At the r²SCAN level, Ru divacancy in Ru (P63/mmc) (remark: this method missed its lab check on diffusion in compounds, but not in pure metals) shows a basal-plane migration energy of 1.27 eV, an Ea for diffusion in the a–b plane, including the defect formation energy of 6.73 eV, a c-axis migration barrier of 1.27 eV and an activation energy for diffusion along c (formation + migration) of 6.73 eV.
According to r²SCAN, a Si interstitial (Si_i) in iridium monosilicide (Pnma, no. 62) (remark: this method missed its lab check on diffusion in compounds; the perfect crystal would probably distort at 0 K; a lower path may exist; the crystal distorts easily, so it may depend on the cell) has an a-axis diffusion barrier of 1.33 eV.
At the RPBE level, migration of the W vacancy in tungsten (path: a nearest-neighbour hop) shows a migration barrier Em of 1.71 eV.
According to r²SCAN, He migration by the interstitial mechanism in C54 TiSi2 (Fddd) (path: the lowest for long-range travel) (remark: not checked against measurements) has a migration barrier Em of 0.26 eV.
According to r²SCAN, vacancy-mediated migration of W in Nb4N3 (I4/mmm, no. 139) (Nb-site substitutional–vacancy pair, vacancy also on the Nb site) (remark: not checked against measurements; activation energies built on it missed their lab check) has a migration barrier within the (001) plane of 3.78 eV, an upper bound on the barrier to 3D long-range migration, Em of 4.66 eV and a highest saddle-point energy for solute jumps, relative to the most stable solute–vacancy pair of 3.78 eV.
According to optB86b-vdW on r2SCAN geometries, vacancy-mediated migration of Cu in nickel monoaluminide (Pm-3m, no. 221) (Ni-site substitutional–vacancy pair, vacancy also on the Ni site) (remark: not checked against measurements; an upper bound; activation energies built on it missed their lab check) has a migration barrier in all three dimensions of 2.54 eV and a highest saddle-point energy for solute jumps, relative to the most stable solute–vacancy pair of 1.79 eV.
At the r²SCAN level, the Ni adatom on Al/Ni-terminated D513 Ni2Al3(01-11) (most stable termination, unreconstructed) (remark: this method missed its lab check on pure metals' adatoms; a lower form of the defect may exist; uses lower magnetic states in which it wasn't relaxed; this ideal face wouldn't be stable in equilibrium) shows an Em∥, migration barrier in the [100] direction of 1.16 eV, an activation energy for diffusion along [100] (formation + migration), stoichiometric crystal at 300 °C of 2.50 eV, an activation energy for migration across [100] of 1.76 eV and a sum of formation and migration energies for diffusion across [100], stoichiometric composition at 300 °C of 3.09 eV.
According to GGA-PBEsol, Si on V's site paired with one V vacancy in VSi2 (P6222) (remark: the same calculation in r2SCAN missed its lab check on diffusion in compounds; a lower path may exist) has a basal-plane migration energy of 4.66 eV, an activation energy for diffusion in the basal plane (formation + migration), stoichiometric crystal at 300 °C of 9.70 eV, a c-axis migration barrier of 4.58 eV and an activation enthalpy for diffusion parallel to c, ΔHf + ΔHm, at stoichiometry and 300 °C of 9.61 eV.
According to r²SCAN, the Rh adatom on Si-terminated B20 RhSi(110) (ideal cut, lowest-energy termination) (remark: this method missed its lab check on pure metals' adatoms; uses lower magnetic states in which it wasn't relaxed) has an Em∥, migration barrier in the [001] direction of 0.67 eV, an activation energy for diffusion along [001] (formation + migration), stoichiometric crystal at 300 °C of 1.83 eV and an ETS − E(lowest metastable state) on the migration path along [001] of 0.46 eV.
According to PBEsol on r2SCAN geometries, vacancy-mediated migration of Ag in titanium mononitride (Fm-3m, no. 225) (N-site substitutional–vacancy pair, vacancy also on the N site) (remark: not checked against measurements; activation energies built on it missed their lab check) has a migration barrier in all three dimensions of 3.55 eV and a highest saddle-point energy for solute jumps, relative to the most stable solute–vacancy pair of 2.00 eV.
At the RPBE level, a Pt-site vacancy (V_Pt) in PtAl (P213, no. 198) (remark: the same calculation in r2SCAN missed its lab check on diffusion in compounds) shows a migration barrier Em of 2.09 eV and an activation enthalpy of diffusion, ΔHf + ΔHm, at stoichiometry and 300 °C of 3.50 eV.
At the RPBE level, the Pt vacancy on Al-terminated fluorite PtAl2(111) (most stable termination, unreconstructed) (remark: the same calculation in r2SCAN missed its lab check on pure metals' adatoms) shows a diffusion barrier Em of 1.96 eV and a diffusion activation energy including the defect formation energy, for the stoichiometric crystal at 300 °C of 3.42 eV.
At the r²SCAN level, B migration by the vacancy mechanism in fluorite-type CoSi2 (Fm-3m) (path: the lowest for long-range travel, on Si's site, paired with a vacancy of Si) (remark: not checked against measurements) shows a migration barrier Em of 1.42 eV.
According to RPBE, the Al vacancy on Al-terminated A15 Mo3Al(110) (most stable termination, unreconstructed) (remark: the same calculation in r2SCAN missed its lab check on pure metals' adatoms; uses lower magnetic states in which it wasn't relaxed; this ideal face wouldn't be stable in equilibrium) has an Em∥, migration barrier in the [001] direction of 1.94 eV, an activation energy for diffusion along [001] (formation + migration), stoichiometric crystal at 300 °C of 3.18 eV, an activation energy for migration across [001] of 1.98 eV and a sum of formation and migration energies for diffusion across [001], stoichiometric composition at 300 °C of 3.23 eV.
According to r²SCAN, diffusion of the interstitial N along the Σ3 (111)[1-10] symmetric tilt grain boundary in CsCl-type IrAl (remark: not checked against measurements) has a barrier height for diffusive migration along [1-10] of 0.74 eV, a barrier height for diffusive migration along [11-2] of 0.74 eV, a minimum migration barrier over directions, relative to the bulk value of 0.26 eV and a migration barrier in the easiest direction minus the bulk's, plus the segregation energy of -2.27 eV.
According to PBEsol on r2SCAN geometries, vacancy-mediated migration of Ru in niobium diboride (P6/mmm, no. 191) (Nb-site substitutional–vacancy pair, vacancy also on the Nb site) (remark: not checked against measurements; an upper bound; a lower path may be missing; activation energies built on it missed their lab check) has a migration barrier within the (001) plane of 5.00 eV, an upper bound on the barrier to 3D long-range migration, Em of 7.98 eV and a highest saddle-point energy for solute jumps, relative to the most stable solute–vacancy pair of 2.87 eV.
According to r²SCAN, vacancy-mediated migration of Co in dimolybdenum carbide (Pbcn, no. 60) (on the Mo site, paired with a V_Mo, axes a < c < b) (remark: not checked against measurements; a lower path may be missing; activation energies built on it missed their lab check) has an energy barrier for migration parallel to [001] of 2.73 eV, an upper-bound migration barrier for diffusion in the (010) plane of 2.82 eV and a highest saddle-point energy for solute jumps, relative to the most stable solute–vacancy pair of 1.59 eV.
At the PBEsol on r2SCAN geometries level, Li migration by the vacancy mechanism in Ti2N (P42/mnm) (on Ti's site, paired with a vacancy of Ti) (remark: not checked against measurements; activation energies built on it missed their lab check) shows a migration barrier in all three dimensions of 2.29 eV and a highest saddle-point energy for solute jumps, relative to the most stable solute–vacancy pair of 1.00 eV.
At the r²SCAN level, interstitial Be (Be_i) diffusion in bixbyite indium sesquioxide (Ia-3, no. 206) (path: the lowest for long-range travel, charge +2) (remark: not checked against measurements) shows a migration barrier Em of 1.66 eV.
According to RPBE on r2SCAN geometries, vacancy-mediated migration of Au in tungsten disilicide (I4/mmm, no. 139) (Si-site substitutional–vacancy pair, vacancy also on the Si site) (remark: not checked against measurements; activation energies built on it missed their lab check) has a migration barrier within the (001) plane of 0.62 eV, an upper bound on the barrier to 3D long-range migration, Em of 1.51 eV and a highest saddle-point energy for solute jumps, relative to the most stable solute–vacancy pair of 0.45 eV.
According to RPBE on r2SCAN geometries, vacancy-mediated migration of Ru in tungsten carbide (P-6m2, no. 187) (C-site substitutional–vacancy pair, vacancy also on the C site) (remark: not checked against measurements; an upper bound; activation energies built on it missed their lab check) has a migration barrier within the (001) plane of 3.48 eV, an upper bound on the barrier to 3D long-range migration, Em of 4.76 eV and a highest saddle-point energy for solute jumps, relative to the most stable solute–vacancy pair of 1.76 eV.
According to GGA-PBEsol, V_Al–V_Y complex in Al3Y (P63/mmc, no. 194) (remark: the same calculation in r2SCAN missed its lab check on diffusion in compounds; a lower path may exist) has a basal-plane migration energy of 2.31 eV, an activation energy for diffusion in the basal plane (formation + migration), stoichiometric crystal at 300 °C of 5.72 eV, a basal-plane migration barrier relative to the lowest metastable state on the path of 2.24 eV, a c-axis migration barrier of 1.63 eV, an activation enthalpy for diffusion parallel to c, ΔHf + ΔHm, at stoichiometry and 300 °C of 5.05 eV and an activation energy for c-axis migration, measured from the lowest-lying metastable configuration on the path of 1.57 eV.
According to HSE, interstitial Ga (Ga_i) diffusion in quartz (silicon dioxide) (P3221, no. 154) (path: the lowest for long-range travel along one line, charge +3) (remark: a loosely converged saddle; not checked against measurements) has a migration barrier Em of 0.26 eV.
At the r²SCAN level, interstitial Au (Au_i) diffusion in molybdenum disilicide (I4/mmm, no. 139) (remark: not checked against measurements) shows a migration barrier within the (001) plane of 1.48 eV and an upper bound on the barrier to 3D long-range migration, Em of 3.55 eV.
At the PBEsol on r2SCAN geometries level, Ni migration by the vacancy mechanism in CuAl2 (I4/mcm) (on Al's site, paired with a vacancy of Al) (remark: not checked against measurements; activation energies built on it missed their lab check) shows a migration barrier within the (001) plane of 0.92 eV, an upper bound on the barrier to 3D long-range migration, Em of 0.92 eV and a highest saddle-point energy for solute jumps, relative to the most stable solute–vacancy pair of 0.92 eV.
At the RPBE level, the Si vacancy on Si-terminated CrB-type YSi(110) (ideal cut, lowest-energy termination) (remark: the same calculation in r2SCAN missed its lab check on pure metals' adatoms; uses lower magnetic states in which it wasn't relaxed; this ideal face wouldn't be stable in equilibrium) shows an Em∥, migration barrier in the [001] direction of 1.12 eV and an activation energy for diffusion along [001] (formation + migration), stoichiometric crystal at 300 °C of 1.43 eV.
According to GGA-PBEsol, surface V_Si on ScSi(110) (CrB prototype, Si termination) (most stable termination, unreconstructed) (remark: the same calculation in r2SCAN missed its lab check on pure metals' adatoms; a lower path may exist; this ideal face wouldn't be stable in equilibrium) has an activation energy for migration across [001] of 1.87 eV and a sum of formation and migration energies for diffusion across [001], stoichiometric composition at 300 °C of 2.22 eV.
At the HSE06 on r2SCAN geometries level, vacancy-mediated migration of Ru in niobium(IV) carbide (Fm-3m, no. 225) (C-site substitutional–vacancy pair, vacancy also on the C site) (remark: not checked against measurements; a hybrid on so coarse a k-mesh is unreliable in a metal; activation energies built on it missed their lab check) shows a migration barrier in all three dimensions of 2.40 eV.
According to HSE, interstitial Ta (Ta_i) diffusion in gallium(III) nitride (path: the lowest for long-range travel within one plane, charge +2) (remark: not checked against measurements) has a migration barrier Em of 1.28 eV.
At the HSE level, the F–vacancy pair moving on the O sublattice in cubic yttrium(III) oxide (path: the lowest for long-range travel, charge +1) (remark: not checked against measurements) shows a migration barrier Em of 2.16 eV.
At the optB86b-vdW on r2SCAN geometries level, interstitial Cu (Cu_i) diffusion in niobium metal (Im-3m, no. 229) (remark: not checked against measurements; activation energies built on it missed their lab check) shows a migration barrier in all three dimensions of 0.04 eV.
At the r²SCAN level, Rh vacancy in Rh (Fm-3m) (in a larger cell of 256 sites) (remark: this method missed its lab check on diffusion in compounds, but not in pure metals) shows a migration barrier Em of 1.92 eV.